Calculated properties

BLYP+D3 run on CdZn2S3 (space group P31m) (remark: doubtful: it includes the strain energy of another functional's geometry) finished: enthalpy of formation = -0.97 eV/atom